First-principles data

Calculations on LaTcO5 in Cmcm with r2SCAN yield a calculated Kane parameter Ep for the transition across the lowest direct bandgap of 0.00 eV. Calculations on BSe (boron monoselenide) in R3m with HSE06+D3 yield a calculated energy band gap of 2.43 eV. Calculations on O₄SbY in C2/c (wavelength: 193, thickness: 1000, diameter: 30, bias: 2, gap: HSE06, bands: semilocal) with HSE06, with r2SCAN's spin-orbit correction yield a calculated band gap energy Eg of the photodiode material of 4.13 eV. With r2SCAN with independent particles and HSE06's gap, at long wavelengths, we obtain for AsBrI₆Mg₂ in P-1 a long-wavelength birefringence in the independent-particle approximation of 0.150 and a long-wavelength refractive index (IPA) of 2.21. With AMSET without the carriers' screening of phonons (r2SCAN's bands fitted to HSE06's, with spin-orbit coupling), we obtain for NiAs-type magnesium polonide in P6₃/mmc a POP share of the total electron scattering rate at 900 K (pure crystal) of 97 %, a ratio of the maximum n-type power factor along the best axis to the worst-axis power factor at the same carrier concentration (AMSET, 900 K) of 1.4, a peak n-type thermoelectric power factor S²σ at 900 K along the most favorable axis, from AMSET of 19.5 μW/(cm K²), an electron conductivity σn at 900 K (10¹⁹ electrons/cm³, AMSET) of 146 S/cm and an electron mobility at n = 10¹⁹ cm⁻³ and 900 K (AMSET) of 45 cm²/(V s). With r2SCAN, we obtain for FeRh3Be16Al4 in P3m1 a cell volume per atom of 9.3 Å³ per atom. With HSE06+D3, we obtain for As₄Ba₂CdMg₃ in C222 a calculated direct gap Eg^dir of 1.18 eV, a calculated band-gap energy (incl. SOC) of 0.88 eV, a calculated density of 5.18 g cm⁻³ and an energy relative to the most stable decomposition products of 20 meV per atom. Calculations on AgCuP₂S₂ in P3₁ with r2SCAN yield a bulk modulus B0 of 78 GPa.